{"formula": "otherwise clean AlN(10-10) surface", "case": "reaction Ga(CH3)2* → GaCH3* + CH3* (decomposition of an adsorbed fragment; the group's CH3 moves to a surface Al atom that is three or more bonds from its site, and its Ga atom bonds to a surface N atom that is two bonds from its site) at two bonded surface atoms (Al-H and N-Ga(CH3)2), surface cell area 1.23 nm²", "xc": "r²SCAN+rVV10", "C-Al bond length of the newly formed bond in the product [Å]": 1.98, "Ga-N bond length of the newly formed bond in the product [Å]": 2.14}